Calculated properties

rutile (titanium(IV) oxide)
functional: DFT (LDA)
remark: doubtful: it includes the strain energy of another functional's geometry
relative total energy (C2/m phase taken as zero): 3.16 meV atom⁻¹

Mg1 O2 Zn1 (space group P3m1, trigonal)
functional: DFT (LDA)
remark: doubtful: it includes the strain energy of another functional's geometry
relative total energy (C2/m phase taken as zero): 13.33 meV atom⁻¹